transition-state theory with Eckart tunneling on PBE0-D3(BJ)//ωB97X-D3(BJ) predicts that the gas-phase reaction MoCl5 + Si(NH2)(OSiH3)3 → Mo(NH2)Cl4 + SiCl(OSiH3)3 (second reactant: a molecular model of an amino group on oxide; surface modeled: silicon oxynitride) (remark: not checked against measurements; overstated, as the saddle lies below the reactants) has a log10 of the rate constant in cm³ molecule⁻¹ s⁻¹ (100 °C, high-pressure limit) of -18.2, a log10 of the rate constant in cm³ molecule⁻¹ s⁻¹ (200 °C, high-pressure limit) of -18.0, a log10 of the rate constant in cm³ molecule⁻¹ s⁻¹ (300 °C, high-pressure limit) of -17.9 and a log10 of the rate constant in cm³ molecule⁻¹ s⁻¹ (400 °C, high-pressure limit) of -17.8.